DFT results

[PBEsol ΔSCF on r²SCAN+rVV10 geometries] low-cristobalite SiO₂ (101) facet terminated by single silanols at 4.9/nm², surface O atom (bonded to H and Si, and to Sn of the adsorbate; 0.1 Å above the adsorbate-free surface's top heavy atom) beside intact adsorbed Sn(OMe)4, coverage 0.61 per nm² (remark: its lab check passed, but had no case like this): oxygen 1s ionisation energy referred to the adsorbate-free surface's vacuum level after calibration against a single measured line = 539.37 eV, ΔBE(O 1s) vs. the substrate peak = 1.43 eV